Simulation summary

1. interface-adjacent H interstitial in the HfO<sub>2</sub>/GaAs(110) heterostructure, 1.9 Å into the GaAs from interface 2, the lower (110) face of GaAs against HfO2, bonded to 1 As + 1 Ga at charge +1, bonded to 1 Ga at charge -1, Fermi level at the VBM of GaAs, against H2 molecules: HSE (remark: one site in one model; not checked against measurements) formation energy for a defect charge of 0 1.83 eV